Calculated properties

With r2SCAN+rVV10, we obtain for Ba2BiTe [#12] a modulus of rigidity of 14 GPa and an elastic modulus of 36 GPa.